DFT results

1. antipolar o-ZrO2 (Pbca) with 6.25% Yb cation substitution compensated by 1.56% vacancies on the O sublattice, zero stress, one Zr30Yb2O63 special quasirandom structure (SQS): r2SCAN (remark: not checked against measurements) energy relative to the polar Pca21 phase -6.0 meV per formula unit
2. monoclinic (P21/c) HfO2 with Ga on 12.5% of the cation sites and Ta on 12.5% of the cation sites, stress-free, one quasi-random Hf24Ga4Ta4O64 cell: r2SCAN (remark: not checked against measurements) energy relative to the polar Pca21 phase -60.1 meV per formula unit
3. Sc/Ta co-substituted HfO2 (monoclinic, P21/c) with cation fractions of 3.12% and 3.12%, respectively, zero stress, one Hf30ScTaO64 special quasirandom structure (SQS): LDA (remark: not checked against measurements) energy relative to the polar Pca21 phase -50.5 meV per formula unit
4. ZrO2 in the monoclinic P21/c phase with cation-site fractions of 3.12% Y and 3.12% Sc and a compensating O-site vacancy fraction of 1.56%, zero stress, one Zr30YScO63 special quasirandom structure (SQS): r2SCAN (remark: not checked against measurements) energy relative to the polar Pca21 phase -46.3 meV per formula unit
5. antipolar o-Hf0.5Zr0.5O2 (Pbca) with Te substituted at 12.5% of the cation sites, zero stress, one Hf14Zr14Te4O64 special quasirandom structure (SQS): r2SCAN (remark: not checked against measurements) energy relative to the polar Pca21 phase 12.7 meV per formula unit
6. antipolar o-ZrO2 (Pbca) with Ti substituted at 3.12% of the cation sites, zero stress, one Zr31TiO64 special quasirandom structure (SQS): r2SCAN (remark: not checked against measurements) energy relative to the polar Pca21 phase -7.8 meV per formula unit
7. antipolar o-HfO2 (Pbca) with 9.38% Ba cation substitution compensated by 4.69% vacancies on the O sublattice, zero stress, one Hf29Ba3O61 special quasirandom structure (SQS): r2SCAN (remark: not checked against measurements; a more distorted form of the stress-free polar phase is lower) energy relative to the polar Pca21 phase -39.5 meV per formula unit
8. antipolar Pbca phase of Hf0.5Zr0.5O2 with Gd and Ta substituted on 6.25% and 6.25% of the cation sites, respectively, zero stress, one Hf14Zr14Gd2Ta2O64 special quasirandom structure (SQS): HSE06 on r2SCAN+rVV10 geometries (remark: not checked against measurements) energy relative to the polar Pca21 phase -10.4 meV per formula unit
9. antipolar o-Hf0.5Zr0.5O2 (Pbca) with 6.25% Ga cation substitution compensated by 1.56% vacancies on the O sublattice, zero stress, one Hf15Zr15Ga2O63 special quasirandom structure (SQS): LDA (remark: not checked against measurements) energy relative to the polar Pca21 phase -3.8 meV per formula unit
10. tetragonal (P42/nmc) HfO2 co-doped with Y on 3.12% and Gd on 3.12% of the cation sites, with compensating vacancies on 1.56% of the O sites, zero stress, one Hf30YGdO63 special quasirandom structure (SQS): r2SCAN (remark: the same calculation in r2SCAN+rVV10 missed its lab check; the tetragonal cell has distorted in this method) energy relative to the polar Pca21 phase 42.9 meV per formula unit
11. P42/nmc-phase HfO2 whose cation sites are 18.8% Al and whose O sites are 4.69% vacant, the vacancies compensating the dopant, zero stress, one Hf26Al6O61 special quasirandom structure (SQS): PBEsol (remark: the same calculation in r2SCAN+rVV10 missed its lab check; the polar phase is strongly distorted; the tetragonal cell is distorted, and is tetragonal only on average) energy relative to the polar Pca21 phase -73.3 meV per formula unit
12. non-polar orthorhombic (Pbcn) HfO2 with Ce on 12.5% of the cation sites, with the dopants clustered on neighbouring sites, Hf28Ce4O64 supercell, cell shape and volume relaxed to zero stress: HSE06 on r2SCAN+rVV10 geometries (remark: not checked against measurements) energy relative to the polar Pca21 phase 4.6 meV per formula unit